We ran r²SCAN+D3(BJ) on In$_{2}$PSb (I-42d) and found that its volume is 30 A^3/atom.
We ran DFT-PBEsol on Mg$_{4}$In$_{4}$Sn (I4/mmm) and found that its volume is 23 A^3/atom.
We ran DFT-r2SCAN on Ag$_{3}$SbS$_{2}$Se$_{2}$ (P1) and found that its volume is 26 A^3/atom.
When HfTi$_{2}$O (Cmmm) is calculated with r²SCAN+D3(BJ), the volume is 14 A^3/atom.